Q: What does HSE06 give for MnNbF6 (P-1)?
A: The calculated least direct gap is 2.42 eV.